DFT results

GGA-PBEsol run on BaSrTe2O6 in Pm (remark: doubtful: the cell and its end members may not have kept one structure) finished: mixing energy relative to BaTeO3 and SrTeO3 in the P21/m structure = 6.761 meV atom⁻¹